{"formula": "a-GaZnO (Ga:Zn = 1:5)", "case": "nearest metal to an H on metal at interstitial H (charge -1)", "xc": "r2SCAN ΔSCF", "remark": "not checked against measurements; a learned potential made the glass; some sites include a lasting rearrangement of the glass; most sites probably have a lower form", "Zn 2p ΔBE spread (1σ over the 26 selected sites that are Zn) [eV]": 0.25}